compound  space group  system  functional  remark  result
RhCo  R3̄m, No. 166  under uniaxial strain of +1% in the [11̄00] direction  CHGNet 0.3.0 (machine-learned potential)  -  E(ε) − E(0) 0.594 meV per atom; uniaxial tensile stress (negative in compression) 1.573 GPa
Pb₂AlNbO₆  Pmm2, No. 25  +0.75% biaxial strain parallel to (001)  LDA  -  distance from Al to its farthest first-shell neighbor 1.983 Å; strain component in the direction normal to (001) -0.694 %
ordered ZnS₀.₅Te₀.₅  R3m, No. 160  -  PBE  without LO-TO splitting  highest optical phonon frequency at Γ 283 cm⁻¹
Ga₃Al₂N₃Sb₂  R3m, No. 160  -  PBE  -  DOS near E_F (about ±0.2 eV) 0.202 states/eV per atom